DFT results

monoclinic HfO2, fluorine-scandium pair (FO–ScHf), charge -1, spin 1/2, on the O site with 3 Hf at a mean 2.08 Å, about C1 symmetry, nucleus: Hf with 7 O at 2.04 to 2.26 Å, 5.67 Å from the atom with the most spin / r2SCAN on HSE06 geometries (remark: hardly checked against measurements for such a metal; the orbital term is left out, and may be large; the isotropic part lacks core polarization) / isotropic hyperfine coupling constant of ¹⁷⁷Hf: 16.0 MHz / ¹⁷⁷Hf anisotropic hyperfine parameter b (A∥ = a + 2b): -0.43 MHz